When a single Hf adatom at a B step (with a triangular microfacet) of Ir(111) is calculated with RPBE (remark: the same calculation in r2SCAN+rVV10 missed its lab check on metal adatoms), the adsorption energy at the step's foot, from the free atom (negative if bound) is -8.006 eV.